Computed values

r²SCAN with semicore states predicts that an O atom (bonded to 1 Ga and 2 Zn at 1.81 to 1.92 Å) in a-InGaZnO<sub>4</sub> at a low density of 4.75 g/cm³ (quenched, defect-free, sample ID 8) (remark: such values missed their lab check; a learned potential made the glass) has a quadrupole coupling C_Q of ¹⁷O of 3.74 MHz.